{"compound": "gaseous MnCp(CO)2(OH2)⁺", "system": "doublet, cation of: aquadicarbonyl(cyclopentadienyl)manganese", "method": "ωB97M-V//ωB97X-D3(BJ)", "electronic energy of the sextet relative to the doublet [eV]": 0.29, "quartet–doublet electronic energy gap (EQ − ED) [eV]": 0.48}